First-principles data

PBEsol on HSE06 geometries predicts that C on N's site next to a vacancy of N in wurtzite AlN (P63mc) (charge +1, spin 1/2, about Cs symmetry, nucleus: N with 4 Al at 1.89 to 1.92 Å, 3.7 Å from the atom with the most spin) has a ¹⁴N Fermi contact hyperfine constant of 5.38 MHz, a ¹⁴N anisotropic hyperfine constant b (A∥ = a + 2b) of 1.64 MHz, a CQ(¹⁴N) of 0.59 MHz and a net unpaired spin inside the atomic Voronoi polyhedron of 0.034 electrons.
harmonic transition-state theory on RPBE//rev-vdW-DF2 gives Si3H8* dissociation into SiH3SiHSiH3* and H* on the Si-terminated C49-TiSi2(021) surface (a < c < b) (remark: further bonds break past the saddle) a log10(k_rev/s⁻¹) at 300 °C, per site at unit coverages of 4.3 and a log10 of the reactive uptake coefficient per gas-surface collision at T = 300 °C of -8.6.
r2SCAN+rVV10 gives atomic O adsorbed on bare diamond(100), with symmetric dimers (2×1) (surface coverage 0.99 /nm²) (remark: this method missed its lab check) an adsorption energy E_ads (negative = exothermic) of -5.20 eV and an adsorption energy referenced to half a gas-phase O2 molecule of -2.36 eV.
RPBE at r2SCAN's lattice predicts that Al on Si's site next to interstitial Li in α-quartz SiO2 (P3221) (charge 0, C2 symmetry) has a ⟨d(Al–O)⟩ over 4 O neighbors of the defect Al of 1.751 Å.